At the r²SCAN level, oxygen vacancy near the a-Al2O3/a-In3GaZn2O8 interface (6.6 Å into the amorphous In3GaZn2O8 from interface 2, total charge +1, reaction: H in the O vacancy → the vacancy + H on a nearby anion) (remark: one path at one site in one model; an end point may not be fully relaxed; not checked against measurements) shows a forward barrier of 0.69 eV.
According to PBEsol ΔSCF on r2SCAN+rVV10 geometries, an O atom (bonded to C and Hf, and to Si of the surface) of intact adsorbed Hf(OMe)4 on amorphous Si3N4 bearing 4.3 NH2 groups and 4.3 NH groups per square nanometer (adsorbed at a surface density of 0.86 × 10¹⁴ per cm²) (remark: not checked against measurements; one small patch, and a learned potential made the glass; the surface is metastable, as it has a lower form) has a core-level O 1s binding-energy shift (relative to O bonded to C and Hf in gaseous Hf(OMe)4) of -0.84 eV.
According to RPBE on r2SCAN geometries, silicon on the nitrogen sublattice at the γus configuration for (110) slip by 1/2[1-10] in N1 Ti1 (space group Fm-3m) (remark: not checked against measurements) has a segregation energy (on the site nearest the fault plane, negative if bound) of -0.893 eV.
According to r²SCAN, C on the O site in α-Al2O3 (space group R-3c) (minimum-energy configuration at every charge state) (remark: not checked against measurements) has a relaxation volume (charge -1, Fermi level at the valence band top) of 6.9 Å³ and a relaxation volume (charge -1, Fermi level at the conduction band bottom) of -1.1 Å³.
According to scalar-relativistic Hartree-Fock, the Co + As system (two neutral atoms in free space) (lowest electronic state found, relative to the separated-atom limit) (remark: not checked against measurements) has an interaction energy (0.25 Å apart) of 9251.1 eV, an interaction energy (0.3 Å apart) of 6051.2 eV, an interaction energy (0.35 Å apart) of 4105.5 eV, an interaction energy (0.4 Å apart) of 2767.5 eV, an interaction energy (0.45 Å apart) of 1928.6 eV and an interaction energy (0.5 Å apart) of 1391.5 eV.
According to dielectric-dependent range-separated hybrid r2SCAN, I on N's site in free-standing monolayer h-BN (remark: a further charge may be stable) has a most stable charge with Fermi level in mid gap of 0.00 e, a highest stable charge of 2 e and a lowest stable charge of -1 e.
At the transition-state theory on ωB97M-V//PBE0-D3(BJ) level, the gas-phase reaction Ir(Me-amd)(chd) + H2 → IrH(chd) + HMe-amd (Me-amd: N,N'-dimethylacetamidinato, chd: 1,3-cyclohexadiene) (remark: not checked against measurements; the saddle lies below the separated products; oxidative addition wasn't searched) shows a log10 of the rate per molecule in s⁻¹ under 100 Pa of the co-reactant (200 °C) of -4.8, a log10 of the rate per molecule in s⁻¹ under 100 Pa of the co-reactant (300 °C) of -2.1 and a log10 of the rate per molecule in s⁻¹ under 100 Pa of the co-reactant (400 °C) of -0.9.
According to DD-PBE0 on HSE06 geometries, B on the Hf site in monoclinic HfO2 (charge +1, spin 1, about C1 symmetry, nucleus: Hf with 7 O at 2.02 to 2.34 Å, 4.03 Å from the atom with the most spin) (remark: a lower, rearranged state exists) has a net spin on the atom (in its Voronoi cell) of -0.014 electrons.
At the HSE06 level, a pair made of interstitial H and an O vacancy defect in wurtzite ZnO (space group P63mc) (N↑ − N↓ equivalent to 0 μB at q = +3 and 1 μB at q = +2, higher-lying local minimum at q = +2) (remark: one charge is never the lowest (negative U); the pair isn't bound at some charges; such barriers missed their lab check, and real ones can be far lower) shows a classical capture barrier from the configuration-coordinate curves (hole capture at charge +2) of 0.08 eV.
At the rev-vdW-DF2 level, CH2C(O)CHCHCHCHCH adsorbed on Mo(110) (remark: this method missed its lab check) shows a formation energy (against CH4(g), H2O(g) and H2(g)) of 3.92 eV.
At the r2SCAN+rVV10 on rescaled rev-vdW-DF2 geometries level, W in place of one Rh atom 0.7 Å below the stepped Rh(211) surface (remark: the same calculation in rev-vdW-DF2 missed its lab check on pure metals; the slab may have a lower magnetic state) shows a substitution energy (W taken from solid W, Rh returned to solid Rh) of -0.74 eV and a segregation energy (from the like site 4.5 Å deep, negative if this site is favored) of 0.13 eV.
According to transition-state theory on HSE06-D3(BJ)//r2SCAN+rVV10, MoO2Cl2 adsorbed on a full inhibitor layer of (dimethylamino)trimethylsilane (bound by SiMe3(NMe2) + H* → SiC3H9* + C2H7N; 2.8 per nm²), less one molecule per cell, on OH-terminated amorphous SiO2 (4.1 OH nm⁻²) (1.45 nm² supercell) (remark: not checked against measurements; one patch of a glass that a learned potential made; the slab has a lower form; with estimated vibrations) has a log10 of the rate constant of molecular desorption in s⁻¹ (250 °C) of 11.8 and a log10 of the rate constant of molecular desorption in s⁻¹ (400 °C) of 13.0.